DFT results

According to r2SCAN+rVV10, CaLa$_2$Se$_4$ [I-42d] (300 K) has a median free path (heat carriers) of 13 nm, a median speed (heat carriers) of 2.1 km/s and a median lifetime (heat carriers) of 5.4 ps.